Computed values

| Crystal | Space group | Case | Theory | Remark | Result |
|---|---|---|---|---|---|
| hexagonal SrAu5 | P6/mmm, hexagonal | Cs_Sr defect, with 16.7% cesium | TPSS | - | density of states N(E) averaged over approximately E_F ± 0.4 eV 0.334 states/eV per atom |
| fcc Co | - | Nb_Co defect, 1 out of 27 | PBE | - | density of states N(E) averaged over approximately E_F ± 0.4 eV 1.132 states/eV per atom; spin polarization near the Fermi level -67.75 %; maximum spin magnetic moment on a single atom 1.841 Bohr magnetons |
| hexagonal MgIn5 | P-62m, hexagonal | - | PBE | - | density of states N(E) averaged over approximately E_F ± 0.4 eV 0.480 states/eV per atom |
| KAu4In6 | P-6m2 | Cd substituting for In (4-fold site), 16.7% Cd | PBEsol | - | density of states N(E) averaged over approximately E_F ± 0.4 eV 0.326 states/eV per atom |
| trigonal SnW2MoS8 | P3m1, trigonal | V_S[0] defect (site 6 of 8), calculated in a cell of 36 atoms | GFN1-xTB (tight binding) | - | density of states N(E) averaged over approximately E_F ± 0.4 eV 0.162 states/eV per atom |
| B2 AlCo | Pm-3m | - | PBEsol | doubtful | density of states N(E) averaged over approximately E_F ± 0.4 eV 0.427 states/eV per atom |
| Rb6PAs | P-6m2 | neutral Rb vacancy (next to 1 As, 3 P and 7 Rb), 24-atom cell | PBE | - | density of states N(E) averaged over approximately E_F ± 0.4 eV 0.363 states/eV per atom |
| trigonal PtSTe | P-3m1, trigonal | S_Te[0] defect, calculated in a cell of 24 atoms | r²SCAN | - | density of states N(E) averaged over approximately E_F ± 0.4 eV 0.339 states/eV per atom |
| monoclinic Si4GeC3 | Cm, monoclinic | V_Si[0] defect (site 1 of 4), calculated in a cell of 32 atoms | LDA | - | density of states N(E) averaged over approximately E_F ± 0.4 eV 0.099 states/eV per atom |
| orthorhombic TiNb2MoSi8 | C222, orthorhombic | V_Si[0] defect (next to 1 Mo, 3 Nb, 9 Si and 1 Ti), calculated in a cell of 24 atoms | AM05 | - | density of states N(E) averaged over approximately E_F ± 0.4 eV 0.388 states/eV per atom |
| rhombohedral Nb3CN2 | R32, rhombohedral | C_N[0] defect, calculated in a cell of 24 atoms | PBE | - | density of states N(E) averaged over approximately E_F ± 0.4 eV 0.439 states/eV per atom |
| gamma′-Cu3Al | - | Zn_Al defect, with 25% zinc | WC | - | density of states N(E) averaged over approximately E_F ± 0.4 eV 0.316 states/eV per atom |
| shandite-type Ni3Sn2S2 | R-3m, rhombohedral | V_S[0] defect, calculated in a cell of 28 atoms | optB88-vdW | - | density of states N(E) averaged over approximately E_F ± 0.4 eV 0.534 states/eV per atom |
| NaCl-type HfC | - | Zr_Hf defect, 1 out of 16 | PBE | - | density of states N(E) averaged over approximately E_F ± 0.4 eV 0.142 states/eV per atom |
| rhombohedral PtNi3Al4 | R3, rhombohedral | Ga_Al defect (next to 6 Al, 6 Ni and 1 Pt), with 6.25% gallium | PBEsol | doubtful | density of states N(E) averaged over approximately E_F ± 0.4 eV 0.261 states/eV per atom |
| orthorhombic ordered Zr0.5Ti0.5Si | Pmc21, orthorhombic | As_Si defect (next to 2 Si, 3 Ti and 4 Zr), 1 out of 16 | PBE | - | density of states N(E) averaged over approximately E_F ± 0.4 eV 0.369 states/eV per atom |
| TaSiCSn | Pmm2 | Al substituting for Ta, 25% Al | LAK | - | density of states N(E) averaged over approximately E_F ± 0.4 eV 0.317 states/eV per atom |
| Sn3GeTe4Se4 | - | sheet | r²SCAN | - | density of states N(E) averaged over approximately E_F ± 0.4 eV 0.364 states/eV per atom |
| hexagonal Pt2Si3 | P63/mmc, hexagonal | Si_Pt[0] defect, calculated in a cell of 40 atoms | LAK | - | density of states N(E) averaged over approximately E_F ± 0.4 eV 0.257 states/eV per atom |
| monoclinic ordered Hf0.5Ti0.5IrSi2 | Pm, monoclinic | - | PBEsol | - | density of states N(E) averaged over approximately E_F ± 0.4 eV 0.505 states/eV per atom |
| KBi2 | I41/amd | Sr substituting for K, under +3.6% of biaxial strain in the (001) plane, 25% Sr | WC | doubtful | density of states N(E) averaged over approximately E_F ± 0.4 eV 0.450 states/eV per atom |
| SnGe2 | C2/m | - | r²SCAN | - | density of states N(E) averaged over approximately E_F ± 0.4 eV 0.042 states/eV per atom |
| hcp Li | - | - | PW91 | - | density of states N(E) averaged over approximately E_F ± 0.4 eV 0.463 states/eV per atom |
| TiN | I4/mmm | - | BLYP | - | density of states N(E) averaged over approximately E_F ± 0.4 eV 0.435 states/eV per atom |